Calculated properties

According to r2SCAN+U, YScCr2O6 (R3) has an in-plane (ab) electron effective mass of 3.6 m0 and a me*[001] of 3.5 m0.